First-principles data

HSE06 on r²SCAN+rVV10 geometries gives perovskite CaTiO3 with 3 Y for Ca and 3 Al for Ti in 8 formula units (one quasi-random cell, stress-free) (remark: not checked against measurements; the perovskite cell's tilts and polarity may come from its cation order) a formation energy relative to 0.625 perovskite CaTiO3 + 0.375 perovskite YAlO3 of 54.6 meV per formula unit.